Computed values

We ran DFT (PBEsol) on InSe (space group I4/mcm) (-2% uniaxial strain along [001]) and found that its energy relative to the unstrained cell is 2.261 meV/atom and its uniaxial stress, positive in tension is -1.364 GPa.

We ran DFT (PBEsol) on monoclinic YInN2 (space group P21/m) (+3% biaxial strain in the (010) plane) and found that its energy relative to the unstrained cell is 21.92 meV/atom and its mean in-plane stress, positive in tension is 8.166 GPa.

When famatinite Cu3SbS4 (+0.75% biaxial strain in the (001) plane) is calculated with DFT-LDA, the energy relative to the unstrained cell is 0.608 meV/atom and the mean in-plane stress, positive in tension is 0.648 GPa.

We ran GFN1-xTB (tight binding) on monoclinic Ga8P3As5 (space group P2) (-2.25% uniaxial strain along [100]) and found that its energy relative to the unstrained cell is 3.331 meV/atom and its uniaxial stress, positive in tension is -2.101 GPa.

We ran MACE-MPA-0 (machine-learned potential) on KLaRu2O6 (space group P4/mmm) (+2.25% shear strain between [100] and [001]) and found that its energy relative to the unstrained cell is 1.238 meV/atom and its shear stress is 1.382 GPa.

We ran vdW-DF-cx on MgZn2O3 (space group P3m1) (+1.5% biaxial strain in the (0001) plane, other dimensions held) and found that its energy relative to the unstrained cell is 4.632 meV/atom and its mean in-plane stress, positive in tension is 4.052 GPa.

When α-HgI2 (space group P42/nmc) (+2.4% biaxial strain in the (001) plane) is calculated with PET-OMAD-S+D3(BJ) (machine-learned potential), the energy relative to the unstrained cell is 1.979 meV/atom and the mean in-plane stress, positive in tension is 0.351 GPa.

When ZrGa2-type TiAl2 (-2.4% biaxial strain in the (001) plane) is calculated with EAM (force field), the energy relative to the unstrained cell is 12.11 meV/atom and the mean in-plane stress, positive in tension is -5.110 GPa.